Formula; Symmetry; Case; Functional; Remark; Result
intermetallic Lu3Ru2Al; P4/mmm, no. 123; (001) plane strained biaxially by -3.6%; r²SCAN; -; "density of states within about 0.2 eV of the Fermi level 0.472 states/eV per atom; energy relative to the unstrained cell 30.97 meV/atom; mean in-plane stress, positive in tension -6.867 GPa"
Ag4ZnCdO8; F-43m; -; SevenNet-l3i5 (machine-learned potential); -; volume 13.7 Å³/atom
BaSrZr2O6 (barium strontium zirconium oxide); Imm2, no. 44; +2% [100] uniaxial strain; rSCAN; doubtful; hole mass (harmonic mean over directions) 2.419 m_e
B3Ba5FO9; Cm, no. 8; -; GGA-PBEsol; -; mean electron effective mass 0.56 m_e